Simulation summary

Formula & Space group & Functional & ΔEf [eV atom⁻¹] \\
\hline
monoclinic CaCdSe2 & P2/m & DFT-r2SCAN & -1.4 \\